At the r²SCAN+rVV10 level, manganese ruthenium niobium oxide (Mn2RuNbO6) [R3] (remark: not the ground state; doubtful) shows a DOS near EF (about ±0.2 eV) of 0.324 states/eV per atom, a DOS spin polarization near EF of 100 % and a largest atomic spin magnetic moment of 4.415 μ_B.
At the WC level, NiCuMg [P3m1] (on the lattice of NiCuIn) shows a DOS near EF (about ±0.2 eV) of 0.607 states/eV per atom.
At the revTPSS level, lanthanum titanium silicide (LaTi3Si4) [Pm] ((010) biaxial strain, ε = -3.6%) shows a DOS near EF (about ±0.2 eV) of 0.590 states/eV per atom.
At the WC level, strontium zirconium ruthenium oxide (Sr2ZrRuO6) [C2/m] (under uniaxial strain of -0.8% in the [001] direction) shows a DOS near EF (about ±0.2 eV) of 0.269 states/eV per atom, a DOS spin polarization near EF of -95.47 % and a largest atomic spin magnetic moment of 1.321 μ_B.
According to AM05, intermetallic Ag4CuAl5 [P-6m2] (under 4.5 GPa pressure) has a DOS near EF (about ±0.2 eV) of 0.241 states/eV per atom.
According to GGA-PBE, manganese nickel nitride (Mn2Ni2N) [Cmmm] (under 6 GPa pressure) has a DOS near EF (about ±0.2 eV) of 0.727 states/eV per atom, a DOS spin polarization near EF of -26.96 % and a largest atomic spin magnetic moment of 2.683 μ_B.
According to r²SCAN+rVV10, AgSbI4 [P3m1] (remark: doubtful) has a DOS near EF (about ±0.2 eV) of 0.222 states/eV per atom.
At the RPBE+D3 level, intermetallic Li2LaGa [Fm-3m] (remark: doubtful) shows a DOS near EF (about ±0.2 eV) of 0.298 states/eV per atom.